Calculated properties

| compound | system | functional | average Fe–C bond distance to the ligand [Å] | average Fe–O_w bond distance [Å] | number of hydrogen bonds donated to outer-sphere water molecules | number of hydrogen bonds accepted from outer-sphere water molecules |
|---|---|---|---|---|---|---|
| aqueous [Fe(CN)2(H2O)4] | octahedral, quintet, ligand bound by 2 C; ligand, in any protonation state: cyanide | B3LYP-D4/C-PCM with 12 explicit outer waters | 2.158 | 2.227 | 8 | 5 |